Formula & Space group & System & observed & Theory & Result \\
\hline
Li$_2$NbS$_6$Ta & Pmc2$_1$, no. 26 & - & - & DFT-PBE & unit-cell edge length a 3.471 Å; cell parameter along the b axis 15.36 Å; c-axis length 7.853 Å \\
Cd$_2$S$_3$Zn & P3m1, no. 156 & Mn atom occupying a Zn lattice site, 1/4 substitution & - & DFT-PBE & unit-cell edge length a 4.074 Å; c-axis length 10.03 Å; mean dopant-site bond length (CN = 4) 2.454 Å; per-atom volume change ΔV/V$_0$ 0.504 % \\
fcc Pt & - & substitutional Ni dopant, Ni doping level: 3.7% & - & DFT-r2SCAN & unit-cell edge length a 3.931 Å; mean dopant-site bond length (CN = 12) 2.742 Å; per-atom volume change ΔV/V$_0$ -0.999 % \\
SiO2 & - & (110) film, about 11 Å thick & - & DFT-PBEsol & unit-cell edge length a 5.085 Å; cell parameter along the b axis 5.085 Å; average nearest-neighbor distance ⟨d$_{NN}$⟩ 1.597 Å; thickness excluding van der Waals radii 9.891 Å \\
Al$_2$N$_6$Sc$_3$Y & Cm, no. 8 & C atom occupying a N lattice site (site 6 of 6), C doping level: 8.33% & - & DFT-r2SCAN & unit-cell edge length a 11.86 Å; cell parameter along the b axis 3.499 Å; c-axis length 7.849 Å; mean dopant-site bond length (CN = 5) 2.321 Å; per-atom volume change ΔV/V$_0$ 1.631 % \\
As$_2$Pt & Pa$\bar{3}$, no. 205 & S atom occupying an As lattice site, S doping level: 12.5% & - & DFT-PBEsol & unit-cell edge length a 5.980 Å; mean dopant-site bond length (CN = 4) 2.470 Å; per-atom volume change ΔV/V$_0$ -0.350 % \\
B2 AlSc & - & Zr atom occupying a Sc lattice site, 1/16 substitution & - & DFT-PBEsol & unit-cell edge length a 3.346 Å; mean dopant-site bond length (CN = 8) 2.908 Å; per-atom volume change ΔV/V$_0$ -0.004 % \\
Ta2AsP & Imm2 & - & - & DFT-PBEsol & unit-cell edge length a 3.351 Å; cell parameter along the b axis 3.390 Å; c-axis length 11.45 Å \\
tetragonal AuCsI$_3$ & I4/mmm, no. 139 & - & a = 8.284, c = 12.092 Å (tetragonal distorted perovskite, powder X-ray diffraction) & DFT-PBE & unit-cell edge length a 8.465 Å; c-axis length 12.51 Å \\
C$_2$SiZr & P3m1, no. 156 & - & - & DFT-PBE & unit-cell edge length a 3.325 Å; c-axis length 16.87 Å \\
CSi & R$\bar{3}$m, no. 166 & Ga atom occupying a Si lattice site, Ga doping level: 12.5% & - & DFT-PBE & unit-cell edge length a 3.106 Å; c-axis length 16.22 Å; mean dopant-site bond length (CN = 3) 2.026 Å; per-atom volume change ΔV/V$_0$ 1.778 % \\
N$_3$PTi & Amm2, no. 38 & - & - & DFT-PBE & unit-cell edge length a 2.837 Å; cell parameter along the b axis 5.342 Å; c-axis length 8.582 Å; theoretical density 3.086 g cm⁻³; average nearest-neighbor distance ⟨d$_{NN}$⟩ 1.709 Å; average distance from Ti to its 5 nearest neighbors 1.987 Å \\
Hg$_2$SeTe & R3m, no. 160 & - & - & DFT-PBEsol & unit-cell edge length a 4.481 Å; c-axis length 21.93 Å \\
GeN$_8$Si$_5$ & Pm, no. 6 & - & - & DFT-PBE & unit-cell edge length a 7.721 Å; cell parameter along the b axis 2.956 Å; c-axis length 7.745 Å \\
B$_6$Sr & Pm$\bar{3}$m, no. 221 & - & a = 4.2 Å (CaB6 type (D21)), density 3.39 g/cm³ & DFT-r2SCAN & unit-cell edge length a 4.191 Å; theoretical density 3.441 g cm⁻³; average nearest-neighbor distance ⟨d$_{NN}$⟩ 1.901 Å; separation of the closest pair of atoms 1.704 Å \\
NbO$_5$Ta & P2/m, no. 10 & - & - & DFT-PBEsol & unit-cell edge length a 3.837 Å; cell parameter along the b axis 7.716 Å; c-axis length 6.767 Å \\